DFT results

compound & space group & method & volume [Å³/atom] \\
\hline
Ru3Cu2Al5 & P2/m & PET-OMat-S (machine-learned potential) & 13.4 \\